Computed values

PBEsol ΔSCF on r²SCAN+rVV10 geometries predicts that a Cl atom (bonded to W, and to Mo of the surface; one of 2 alike) of intact adsorbed WCl5 on clean Mo(110) (adsorbed at an areal density of 0.89/nm²) (remark: its lab check passed, but had no case like this; at best metastable, as a reacted form is lower) has a Cl 2p3/2 core-level binding energy relative to E_F (calibrated against one experimental peak) of 198.86 eV.
r²SCAN + harmonic transition-state theory predicts that three-coordinated Si bonded to one Ge, one O and one Si near the interface of HfO2/SiO2 on Si0.5Ge0.5(001) biaxially strained to Si (0.4 Å into the Si0.5Ge0.5 from interface 4, the lower (001) face of Si0.5Ge0.5 against SiO2, total charge +1, reaction: Si-H → bare Si + H in a nearby bond) (remark: one path at one site in one model; only H's modes are counted; no tunnelling; the same calculation in HSE06 missed its lab check) has a KIE (k_H/k_D) of the reverse reaction at 125 °C of 1.6 and a KIE (k_H/k_D) of the reverse reaction at 400 °C of 1.5.
HSE06 on r²SCAN geometries predicts that an O atom (bonded to 3 Ga at 1.88 to 1.95 Å) in amorphous In-Ga-Zn oxide (In:Ga:Zn = 1:2:1) (defect-free, quenched sample 7) (remark: such values missed their lab check; a learned potential made the glass) has a C_Q(¹⁷O) of 6.59 MHz.
DFT-r2SCAN gives a Ga atom (bonded to 4 O; 3.59 Å from the defect) at interstitial H (charge +1; as a hydroxyl; nearest metals Zn at 2.3 Å, Zn at 2.4 Å, Zn at 2.4 Å, Zn at 2.6 Å and Ga at 3.6 Å) in amorphous oxide of Ga and Zn in the atomic ratio 1:1 (remark: such values missed their lab check; a learned potential made the glass) a ⁷¹Ga quadrupole coupling C_Q (eQV_zz/h) of -26.6 MHz and a η_Q of 0.43.
RPBE//r²SCAN+rVV10 gives the etch step (*Ge)GeH3 + H(g) → *Ge• + GeH4(g) (H• breaking the last Ge-Ge back bond) on H-terminated Ge(111) with one H per top-layer Ge atom (A = 1.25 nm² per surface cell) (remark: r2SCAN+rVV10 missed its lab check on barriers; no saddle was found; semilocal DFT tends to lower or remove radicals' barriers) an overall barrier including desorption (largest rise from any state to a later one) of 0.00 eV.
r²SCAN+rVV10 gives the reaction Ga-N-H* + SiH2I2 → Ga-N-SiH2I* + HI (next cycle's ligand exchange; following N-H* + GaMe3 → N-GaMe2* + CH4 and then N-GaMe2* + NH3 → N-GaMe(NH2)* + CH4 and then N-GaMe(NH2)* + NH3 → N-Ga(NH2)2* + CH4; the grafted Ga is bonded to one N and one NH2 of the surface) on β-Si3N4(0001) with 6.0 NH2 and 6.0 NH per nm² (1.50 nm² cell) a final-state Si–N bond length (new bond) of 1.68 Å.
ωB97M-V with measured sublimation enthalpies and rev-vdW-DF2's formation energy of the solid predicts that the reaction W((CH3)3CN)2(N(CH3)2)2(g) + 2 SiCl4(g) + 5 H2(g) → WSi2(s) + 2 CH3C(CH2)CH3(g) + 2 CH3NCH2(g) + 8 HCl(g) + 2 NH3(g) (remark: this method missed its lab check) has a Δ_rH(298 K) of 6.81 eV.
LDA on PBEsol geometries predicts that nitrogen atoms randomly occupying nickel lattice sites in Al3Ni2 [#164] (c = 6.0/100 per lattice site, or 15% relative to Ni sites only) (remark: many defects may have changed form on relaxing) has a density of states at the Fermi level of 0.27 states/(eV atom).
one-shot HSE06 on r²SCAN+rVV10 orbitals and geometries gives a vacuum-separated ZrO2 (001) slab containing 6 cation planes and constructed from the antipolar orthorhombic structure (space group Pbca) (indexed on a 10.1 × 5.3 × 5.1 Å cell, clean surfaces, 1 Ge substituting for Zr per 53 Å² cell, dopants in the surface cation layer) (remark: not checked against measurements) a Ge doping energy ΔE with uptake of GeO2 (rutile) and release of ZrO2 (monoclinic) of -0.373 eV per Ge.
PBEsol ΔSCF on r²SCAN geometries predicts that the aluminum-tantalum pair (Al_Hf–Ta_Hf) in m-HfO2 (charge 0, atom: Al with 6 O at 1.85 to 2.07 Å, part of the defect) (remark: such values missed their lab check, which had only other elements) has an Al 2p binding energy minus that of aluminum substituting for hafnium in charge state -1 of 0.16 eV.
BEEF-vdW on rev-vdW-DF2 geometries gives an ordered monolayer of the sulfonic acid C8H18O3S (R-SO3H → RSO3* + ½ H2, R = octyl) on bare Pt(111) (remark: this kind of calculation missed its lab check; at one density or more, includes a rearrangement of the surface) a SAM packing density with the lowest energy per adsorbate (3.75 vs 4.28 vs 5) of 4.28 molecules/nm².
LC-ωPBE-D3(BJ)/SMD//B3LYP-D4 predicts that NH2O⁻ attack in aqueous solution that breaks the Si–Si bond of SiF2-Si on a (100)-type edge of a ten-atom silicon cage passivated with hydrogen (1 M etchant, 3 more waters treated explicitly, associative channel) (remark: this method missed its lab check; in ωB97M-V/SMD it lies below a neighboring minimum, so is no barrier from that side) has a Gibbs free energy of TS3 (H transfer) relative to the separated reactants at 25 °C of -24.3 kJ mol⁻¹.
PBEsol on HSE06 geometries predicts that the niobium-vacancy pair (Nb_Zr–V_O) in baddeleyite (ZrO2) (charge -2, spin 1/2, on the O site with 4 Zr at a mean 2.21 Å, about C1 symmetry, nucleus: Nb with 6 O at 2.07 to 2.36 Å, part of the defect and with the most spin) (remark: transition-metal guests' couplings missed their lab check; the orbital term is left out, and may be large) has an anisotropic hyperfine constant b of ⁹³Nb (A∥ = a + 2b) of -60.1 MHz.
RPBE on rescaled r²SCAN geometries gives one additional Ar atom incorporated in an amorphous Ti35Si22N43 matrix (not ZPE-corrected, mean across cells) (remark: not checked against measurements; leaves out a cell with no converged saddle; for H in metallic glasses such barriers are mostly above the measured ones; a learned potential made the glass) a permeation barrier per Ar atom with respect to Ar gas of 7.47 eV.
transition-state theory with Eckart tunneling on PW6B95-D3(BJ)//ωB97X-D3(BJ) predicts that the gas-phase formation of SiCl3SiF3 and HF from SiF4 and SiHCl3 by silylation (remark: not checked against measurements) has a log₁₀[k_∞(100 °C)/(cm³ molec⁻¹ s⁻¹)] of -56.3, a log₁₀[k_∞(200 °C)/(cm³ molec⁻¹ s⁻¹)] of -47.4, a log₁₀[k_∞(300 °C)/(cm³ molec⁻¹ s⁻¹)] of -41.5 and a log₁₀[k_∞(400 °C)/(cm³ molec⁻¹ s⁻¹)] of -37.4.
r²SCAN+rVV10 with PBEsol's Born charges and ε∞ gives a (110) superlattice of perovskite BaTiO3 and BaZrO3 (3 and 1 cation planes in turn, stress-free, space group Pmm2, pseudocubic axes a ≤ b, single domain at 0 K and fixed strain) (remark: this method missed its lab check; the cell is polar, so this may be a frozen ferroelectric's response) a lowest eigenvalue of ε(0) of 22.9, a median eigenvalue of the static permittivity tensor ε_s of 145 and a static dielectric constant ε_s (largest principal component) of 224.
optB88-vdW//rev-vdW-DF2 gives the reaction MoCl5* → MoCl4* + Cl* on Si-terminated Mo3Si(110) precovered with 3.0 N(CH3)2 per nm² (1.35 nm² cell) (remark: the same calculation in rev-vdW-DF2 missed its lab check on clean surfaces' barriers; the layer rearranges into a higher form than its reference, and a lower one may exist) a transition-state energy relative to the adsorbed reactant of 0.17 eV, a transition-state energy referenced to the vapor-phase reactant of -3.01 eV and a coverage-induced shift of the transition-state energy from its clean-surface value, both relative to the gas phase of 0.48 eV.
rev-vdW-DF2 gives the band of the Si-O stretch of OH bonded to Hf and Si (one mode per cell) at the reacting site after the step O-H* + Hf(NEt2)4 → O-Hf(NEt2)3* + HNEt2 on α-cristobalite SiO2(101) surface with 4.9 single silanol groups per nm² (A_cell = 1.6 nm²) (remark: the product may have lower forms) an average bond length for the stretching mode of 1.662 Å.
DFT-r2SCAN predicts that the aluminum-fluorine pair (Al_Sc–F_O) in bixbyite Sc2O3 (lowest-energy structure taken separately for each charge) (remark: not checked against measurements) has a minimum eigenvalue of the elastic dipole tensor P(q = +1), electron chemical potential at the VBM (positive for a defect that expands the host) of -10.2 eV, a middle eigenvalue of the elastic dipole tensor, charge state +1, E_F at the valence band maximum (positive for lattice expansion) of -7.1 eV and a largest principal value of the elastic dipole tensor in charge state +1 with the Fermi level at the VBM (positive for lattice expansion) of -5.7 eV.
r²SCAN+rVV10//rev-vdW-DF2 gives bond scission in RhCl(PF3)2* to give RhCl(PF3)* and PF3* on Rh(211) with a pre-existing CO adlayer of density 7.3 nm⁻² (lateral cell area: 1.78 nm²) (remark: the same calculation in rev-vdW-DF2 missed its lab check on clean surfaces' barriers; the slab's lower magnetic state isn't used) a transition-state energy referenced to the vapor-phase reactant of -3.70 eV.
DFT-r2SCAN predicts that the beryllium-silicon pair (Be_B–Si_B) in cubic BAs [#216] (net charge 0 e) (remark: such values missed their lab check, which had only other elements; one k-point can split like atoms by about 0.3 eV) has a B 1s ΔBE (initial state, defective minus perfect crystal, 2-atom average at 3.8 Å from the defect center) of -0.12 eV, a B 1s ΔBE (initial state, defective minus perfect crystal, 4-atom average at 4.5 Å from the defect center) of -0.15 eV and a defect-induced change in the 1s binding energy of one boron atom 5.1 Å from the center of the defect (initial-state model, relative to the perfect crystal) of -0.20 eV.
HSE06-D3(BJ)//r²SCAN+rVV10 gives the reaction Bi (adatom) + Ge (top layer) → Bi (top layer) + Ge (adatom) (incorporation of an adatom) on clean Ge(001)-2×1 (2.56 nm² cell) (remark: not checked against measurements) a reaction energy for incorporation (negative = exothermic) of -0.22 eV.
TASK predicts that near-interface Ga_As in the pseudomorphic Al0.25Ga0.75As/GaAs(001) heterostructure (depth 0.9 Å in GaAs from interface 1, 4 Ga nearest neighbours) (remark: one site in one model; shallow levels aren't counted) has a lowest-energy charge state with the Fermi level at the GaAs valence band edge of 0.00 e and a charge state with the lowest formation energy for E_F at the CBM of GaAs of -2 e.
r²SCAN+rVV10 gives I-adsorbed Nb(110) (θ = 1.1 I/nm², initially adsorbate-free surface) (A = 0.92 nm² per surface cell) a mean QTAIM (Bader) atomic charge of added I bonded to 4 Nb of -0.58 e and a d(I-Nb), mean for added I bonded to 4 Nb of 3.029 Å.
binary-encounter-Bethe (BEB) theory on G0W0 levels//ωB97X-D3(BJ) predicts that gaseous B(OEt) (name: ethoxoboron) (remark: not checked against measurements) has a total electron impact ionisation cross-section at 10 eV of 0.140 Å², a total electron impact ionisation cross-section at 12 eV of 0.502 Å², a total electron impact ionisation cross-section at 15 eV of 1.21 Å², a total electron impact ionisation cross-section at 20 eV of 3.02 Å², a total electron impact ionisation cross-section at 30 eV of 5.88 Å² and a total electron impact ionisation cross-section at 50 eV of 8.34 Å².
rev-vdW-DF2 gives the reaction Ir(C2H4)2(acac)* → Ir(C2H4)2* + acac* on Ir(111) precovered with 5.0 C2H5 per nm² (1.61 nm² cell, acac: acetylacetonate) (remark: the barrier may be too high, as the path starts above the reactants' lowest state; DFT didn't follow the whole path) an Ir-O bond length in the transition state (breaking bond) of 2.23 Å, an abs(ν_imag) at the TS, rigid slab of 82 cm^-1, a Q_ads^TS (Bader, net) of -0.07 e and a ΔZPE‡ (forward) of -0.02 eV.
rev-vdW-DF2//r²SCAN+rVV10 predicts that the reaction Ca(CO)2* + 2 F* → Ca vacancy + CaF2(CO)2(g) at a top Ca atom (originally bonded to 7 F) on CaF2(111) (1.52 nm² cell) (remark: not checked against measurements; a state may be metastable) has a desorption energy of the etching product of 2.84 eV.
HSE06 ΔSCF on r²SCAN+rVV10 geometries gives a B atom (in BCl2; bonded to 2 Cl, and to O of the surface) of reacted BCl3 (split into BCl2 (on O) and Cl (on Zn)) on wurtzite ZnO(10-10) bearing 11.9 F per nm² after fluorination (adsorbed at an areal density of 0.75/nm²) (remark: its lab check passed, but had no case like this; the surface is metastable, as it has a lower form; other products may be lower) a B 1s BE (vs. E_vac of the adsorbate-free surface, one-point calibration to experiment) of 199.64 eV.
HSE06 ΔSCF on r²SCAN+rVV10 geometries gives a C atom (in C6H18AlN3; bonded to 3 H and N; C-N 1.44 Å; one of 4 alike) of reacted Al(NMe2)3 (turned into C6H18AlClN3 (with Cl from the slab, on Si)) on Si(100)-(2×1), with one Cl on each dimer atom (coverage 0.85 per nm²) (remark: not checked against measurements; other products may be lower) a binding-energy shift of the C 1s photoelectron peak relative to C attached to 3 H and one N in gaseous tris(dimethylamino)alane of -1.14 eV.
DFT-HSE06 gives substitutional La_Ti in the a-HfO2-based stack between TiN(001) electrodes, O excess 5.2 nm⁻² (1.2 Å from the outermost electrode layer at interface 1, site with 5 N + 1 O nearest neighbours, areal density 8.6×10¹³ cm⁻²) (remark: one site in one model; includes a wider rearrangement of the stack; a hybrid's energy for a metal is a doubtful reference; not checked against measurements) a formation energy at the electrode Fermi level, referenced to dhcp La and hcp Ti of -0.02 eV.
harmonic transition-state theory on rev-vdW-DF2 gives the reaction RuCl4* → RuCl3* + Cl* on Al-terminated RuAl(100) precovered with 16.7 H per nm² (1.07 nm² cell) (remark: this method missed its lab check on clean surfaces' barriers; the layer rearranges into a higher form than its reference, and a lower one may exist; any barrier to entering the layer is left out; may be too fast, as any rise to the separated fragments isn't counted) a log10 of the unblocked reaction probability per gas-surface encounter at 300 °C (no blocking by the layer) of 0.0.
DFT-HSE06 gives As on Al's site in α-Al2O3 [R-3c] (net spin 0 μB at charge -2 and 1 μB at charge -3) (remark: one charge is never the lowest (negative U); such barriers missed their lab check, and real ones can be far lower) a classical thermal barrier for electron capture from the 1D configuration-coordinate model, starting charge state -2 of 0.34 eV.